Within r2SCAN, the HfB2–GaP (100) interface is found to have a specific interfacial energy of 1.66 J/m².

Fm-3m Ag(111) on Cmce Ba5Sb4(201), fit 2 was studied in r2SCAN+rVV10 with HSE06 band edges (remark: this method failed a lab check: a barrier's change between two metals on one substrate), where its Schottky barrier to the conduction band equals 0.206 eV and its Schottky barrier to the valence band equals 0.508 eV.

3R-CuCrO2 (11-20) with a hexagonal Ru (10-10) overlayer was studied in r2SCAN+rVV10, where its smallest cross-interface atomic separation equals 2.13 Å and its interfacial dipole equals 0.962 eV.

The (112) surface of Cu2SnTe3 (Imm2, no. 44) was studied in r2SCAN+rVV10, where its surface formation energy equals 0.49 J/m².